Computed values

Task: estimate the r²SCAN result for near-interface N_O plus F in an a-Al2O3/a-InGaZnO4 stack (0.2 Å into the amorphous InGaZnO4 from interface 1) (remark: one site in one model; the glass itself may hold the carrier; includes a wider rearrangement of the stack; its depth differs with its charge; the same calculation in HSE06 missed its lab check).
Answer: E(+4/-1) − EV, with EV of amorphous InGaZnO4 1.49 eV and E(+4/-2) − EV, with EV of amorphous InGaZnO4 1.50 eV

Task: estimate the HSE06 result for oxygen interstitial near the heterointerface of an amorphous SiO2 film on amorphous InGaZnO4 (4.7 Å into the amorphous InGaZnO4 from interface 1, bonded to 1 Ga + 1 In + 1 O at charge +2, bonded to 2 Ga + 2 In at charge -2) (remark: one site in one model; the defect moves or rebonds away from this site; its depth differs with its charge; this method missed its lab check).
Answer: E(+2/0) − EV, with EV of amorphous InGaZnO4 1.02 eV, depth of the (+2/0) defect level below the conduction band edge of amorphous InGaZnO4 1.61 eV, E(+2/0) − EV, with EV of amorphous SiO2 1.37 eV and depth of the (+2/0) defect level below the conduction band edge of amorphous SiO2 6.10 eV

Q: What does TASK give for W on Ga's site with added H near the interface of amorphous HfO2 on amorphous InGaZnO4 (1.4 Å into the amorphous InGaZnO4 from interface 1) (remark: one site in one model; one charge is only metastable; the glass itself may hold the carrier; includes a wider rearrangement of the stack; not checked against measurements)?
A: The E(+2/+1) − EV, with EV of amorphous InGaZnO4 is 3.33 eV and the E(+2/0) − EV, with EV of amorphous InGaZnO4 is 3.20 eV.